r2SCAN-L gives a sheet of PdNb2S2Se4 (C2/m) (1 layer) a work function φ of 5.33 eV.

GGA-PBEsol predicts that the (110) surface of LiMgPtSb (F-43m, No. 216) (6.9 Å thin film) has a work function φ of 2.72 eV.

GGA-PBEsol predicts that a (110) surface slab of La2AuCu (thickness t ≈ 8 Å (ordered-cell indices)) has a work function φ of 3.01 eV.

HISS+SOC gives the (110) surface of Zr4AgZn (P4/mmm) (6.9 Å film) a work function φ of 4.08 eV.